Simulation summary

PBEsol run on Sn3Si3N8 [Pm] (remark: doubtful: two programs disagree under PBEsol) finished: enthalpy of formation = -0.42 eV atom⁻¹
LDA run on trigonal Te2Se [P-3m1, No. 164] finished: enthalpy of formation = 0.00 eV atom⁻¹
PET-OMAD-S (machine-learned potential) run on monoclinic Sr4Mg4SnPb3 [Pm, No. 6] finished: enthalpy of formation = -0.53 eV atom⁻¹
r2SCAN run on orthorhombic Hf2Co4MgZn [Amm2, No. 38] (remark: doubtful: it includes the strain energy of another functional's geometry) finished: enthalpy of formation = -0.16 eV atom⁻¹
MACE-MPA-0 (machine-learned potential) run on orthorhombic CaCu2O3 [Cmmm, No. 65] finished: enthalpy of formation = -1.49 eV atom⁻¹
LDA run on In5Ga3P8 [C2/m] (remark: doubtful: it includes the strain energy of another functional's geometry) finished: enthalpy of formation = -0.03 eV atom⁻¹
PBEsol+D3(BJ) run on rhombohedral In5Al3N4Sb4 [R3m, No. 160] (remark: doubtful: it includes the strain energy of another functional's geometry) finished: enthalpy of formation = -0.04 eV atom⁻¹
LDA run on NbRuCo4 [F-43m] (remark: doubtful) finished: enthalpy of formation = -0.12 eV atom⁻¹
PET-OMAD-S (machine-learned potential) run on BaBiCuTe3 [Cmcm] finished: enthalpy of formation = -0.66 eV atom⁻¹
PET-MAD-S 1.6 (machine-learned potential) run on tetragonal AgAuB2S4 [I-4, No. 82] finished: enthalpy of formation = -0.28 eV atom⁻¹
SevenNet-l3i5 (machine-learned potential) run on tetragonal Y4CPb2 [I4/mmm, No. 139] finished: enthalpy of formation = -0.59 eV atom⁻¹
TM run on tetragonal LiLa2AuO2S2 [P-4m2, No. 115] finished: enthalpy of formation = -2.28 eV atom⁻¹